Computed values

Ti4Al3 (Cmmm, No. 65), silicon dopant on an aluminum site, 1 in 12
functional: GGA-PBEsol
density of states within about 0.4 eV of the Fermi energy: 0.666 states/eV per atom

Y4Ag (I4/m), neutral Ag vacancy, 25-atom cell
functional: r2SCAN+SOC
density of states within about 0.4 eV of the Fermi energy: 1.321 states/eV per atom